At the PBEsol level, AlIn3NSb3 (R3m) (+2.4% biaxial strain in the (0001) plane) shows an out-of-plane strain normal to (0001) of -1.841 %. According to PBEsol, Ni4TiGeO8 (No. 216) (+2.25% biaxial strain in the (111) plane) has a unit-cell parameter a of 8.297 angstrom, a density ρ of 5.628 g/cc, an average nearest-neighbor distance of 1.887 angstrom, a minimum distance from Ge to its nearest neighbors of 1.806 angstrom, a first-shell Ge bond distance (max.) of 1.818 angstrom and an out-of-plane strain normal to (111) of -2.316 %. At the PBEsol level, C11b Cr2Al (No. 139) (+2% uniaxial strain along [110], other dimensions held) (remark: without LO-TO splitting) shows a highest Γ-point phonon frequency of 388 cm⁻¹. At the PET-OMat-S (machine-learned potential) level, ZrTa3C4 (No. 25) shows an atomic volume of 12.0 Å3/atom.